DFT results

MnCo2InC (P4/mmm); r2SCAN meta-GGA (remark: metallic, and in good metals electrons carry most of the heat); bulk over shear modulus: 1.74; longitudinal sound speed: 5.45 km/s; transverse sound speed: 3.11 km/s; mean sound speed: 3.46 km/s; Debye temperature: 448 K; minimum lattice thermal conductivity: 1.2 W/(m K)
Ba2YScTe5 (Cmc21); r²SCAN+rVV10; bulk over shear modulus: 1.93; longitudinal sound speed: 3.36 km/s; transverse sound speed: 1.86 km/s; mean sound speed: 2.07 km/s; Debye temperature: 187 K; minimum lattice thermal conductivity: 0.36 W/(m K)
Y3Au4Al2 (C2/m); r2SCAN meta-GGA (remark: metallic, and in good metals electrons carry most of the heat); bulk over shear modulus: 2.47; longitudinal sound speed: 3.98 km/s; transverse sound speed: 2.04 km/s; mean sound speed: 2.29 km/s; Debye temperature: 246 K; minimum lattice thermal conductivity: 0.59 W/(m K)
La4AgZn2Al (R-3m); r2SCAN meta-GGA (remark: metallic, and in good metals electrons carry most of the heat); bulk over shear modulus: 2.07; longitudinal sound speed: 3.63 km/s; transverse sound speed: 1.97 km/s; mean sound speed: 2.20 km/s; Debye temperature: 218 K; minimum lattice thermal conductivity: 0.47 W/(m K)